First-principles data

## Al1 Mn1 Pt1 (P6_3/mmc, No. 194), (11-20)-oriented surface, film thickness 4.3 Å
DFT (PBEsol) results
average nearest-neighbor distance: 2.572 Å
slab thickness between the outermost nuclei: 2.436 Å
closest atom–atom distance: 2.537 Å

## orthorhombic BiF3, (100)-oriented surface, film thickness 13.0 Å
HSE06 hybrid DFT results
average nearest-neighbor distance: 2.158 Å
slab thickness between the outermost nuclei: 12.32 Å
closest atom–atom distance: 2.042 Å

## C2 In1 Nb4 P1 (P-6m2, No. 187), (11-20)-oriented surface, film thickness 6.4 Å
r2SCAN meta-GGA results
average nearest-neighbor distance: 2.277 Å
slab thickness between the outermost nuclei: 5.522 Å
closest atom–atom distance: 2.060 Å

## Mo2 Ru1 V3 (P4/mmm, No. 123), (110)-oriented surface, film thickness 6.4 Å
r2SCAN meta-GGA results
average nearest-neighbor distance: 2.560 Å
slab thickness between the outermost nuclei: 4.296 Å
closest atom–atom distance: 2.486 Å

## Al2 Ni1 (C2/m, No. 12), (100)-oriented surface, film thickness 12.8 Å
r2SCAN meta-GGA results
average nearest-neighbor distance: 2.486 Å
slab thickness between the outermost nuclei: 11.16 Å
closest atom–atom distance: 2.424 Å

## Ag3 In1 Zn3 (P6_3/m, No. 176), (0001)-oriented surface, film thickness 4.6 Å
r2SCAN meta-GGA results
average nearest-neighbor distance: 2.747 Å
slab thickness between the outermost nuclei: 2.949 Å
closest atom–atom distance: 2.717 Å

## ZnAlNO (Pca21), (100) surface, 13.7 Å film
HSE06 hybrid DFT results
average nearest-neighbor distance: 1.836 Å
slab thickness between the outermost nuclei: 12.06 Å
closest atom–atom distance: 1.746 Å

## Co1 Ir1 La6 (R-3, No. 148), (10-10)-oriented surface, film thickness 7.8 Å
r2SCAN meta-GGA results
average nearest-neighbor distance: 2.661 Å
slab thickness between the outermost nuclei: 6.340 Å
closest atom–atom distance: 2.200 Å

## Am1 P1 (Fm-3m, No. 225), (001)-oriented surface, film thickness 8.4 Å
DFT (PBEsol) results
average nearest-neighbor distance: 2.785 Å
slab thickness between the outermost nuclei: 5.574 Å
closest atom–atom distance: 2.783 Å

## Al1 In3 Sb4 (C2/m, No. 12), (100)-oriented surface, film thickness 21.0 Å
DFT (PBEsol) results
average nearest-neighbor distance: 2.887 Å
slab thickness between the outermost nuclei: 18.50 Å
closest atom–atom distance: 2.776 Å

## CaZnGe (P-6m2), (11-20) surface, 6.3 Å film
DFT (PBEsol) results
average nearest-neighbor distance: 2.635 Å
slab thickness between the outermost nuclei: 4.660 Å
closest atom–atom distance: 2.396 Å

## Al4 Pt1 Si1 (R-3m, No. 166), (10-10)-oriented surface, film thickness 4.9 Å
r2SCAN meta-GGA results
average nearest-neighbor distance: 2.445 Å
slab thickness between the outermost nuclei: 3.933 Å
closest atom–atom distance: 2.355 Å

## BaPt2Al2 (P4/nmm), (100) surface, 8.9 Å film
r2SCAN meta-GGA results
average nearest-neighbor distance: 2.636 Å
slab thickness between the outermost nuclei: 7.148 Å
closest atom–atom distance: 2.455 Å

## TaMoSi (Pnma), (100) surface, 3.4 Å film
r2SCAN meta-GGA results
average nearest-neighbor distance: 2.484 Å
slab thickness between the outermost nuclei: 1.766 Å
closest atom–atom distance: 2.479 Å

## Cu2HgSiSeTe3 (Cm), (010) surface, 12.8 Å film
r2SCAN meta-GGA results
average nearest-neighbor distance: 2.484 Å
slab thickness between the outermost nuclei: 12.91 Å
closest atom–atom distance: 2.337 Å

## Cl3 Li6 N1 (P-3m1, No. 164), (11-20)-oriented surface, film thickness 7.2 Å
HSE06 hybrid DFT results
average nearest-neighbor distance: 2.132 Å
slab thickness between the outermost nuclei: 5.698 Å
closest atom–atom distance: 1.857 Å